{"formula": "the reaction cyclo[C(CCH)CHCHCHCHCH]* → cyclo[C(CCH)CCHCHCHCH]* + H* on Mo(110) precovered with 10.7 O per nm²", "case": "1.12 nm² cell", "xc": "harmonic transition-state theory on optB88-vdW//rev-vdW-DF2", "remark": "the same calculation in rev-vdW-DF2 missed its lab check on clean surfaces' barriers; the layer has a lower arrangement that the search missed; the layer rearranges into a higher form than its reference, and a lower one may exist; any barrier to entering the layer is left out", "log10 of the reactive sticking coefficient at 300 °C, neglecting site blocking by the layer": 0.0}
{"formula": "reaction Ru(acac)2(CO)2* → Ru(acac)2(CO)* + CO* on Ru(0001) precovered with 7.5 H per nm²", "case": "1.59 nm² cell, acac: acetylacetonate", "xc": "harmonic transition-state theory on r2SCAN+rVV10//rev-vdW-DF2", "remark": "the same calculation in rev-vdW-DF2 missed its lab check on clean surfaces' barriers; any barrier to entering the layer is left out; may be too fast, as any rise to the separated fragments isn't counted", "log10 of the reactive sticking coefficient at 300 °C, neglecting site blocking by the layer": 0.0}